Hf$_{5}$C$_{4}$O (C2/m) | r2SCAN | density: 12.85 g/cm³ | energy above competing phases: 14 meV/atom | cohesive energy: 8.03 eV/atom | states at Fermi level: 0.21 per eV per atom
(011) orthorhombic platinum silicide surface | r²SCAN+rVV10 | surface energy: 1.52 J/m²
Te$_{3}$SeO$_{8}$ (P-1) | r²SCAN+D4 | net moment: 0.00 μB per atom
Al$_{15}$Mg$_{8}$CuO$_{32}$ (R-3m) | PBE0 | volume: 9.4 Å³ per atom
ZnGa$_{2}$S$_{4}$ (zinc thiogallate) (P-42m) | G0W0@r²SCAN | calculated band gap by G0W0: 3.71 eV
NaInTe2 (I4/mcm) | r2SCAN | density: 5.14 g/cm³ | energy above competing phases: 9 meV/atom | cohesive energy: 2.75 eV/atom
Ir$_{2}$CaBa$_{3}$O$_{9}$ (P-3m1) | r2SCAN (remark: the magnetic order is undecided) | net moment: 0.00 μB per atom
Ti$_{2}$Zr$_{3}$Si$_{3}$ (P6$_{3}$/mcm), point defect O$_{\mathrm{i}}$ | r2SCAN | binding energy of one added O atom: 6.08 eV | volume that one added O atom takes up: -3.2 Å³ | change of the cell's net moment with one O atom added: 0.01 μB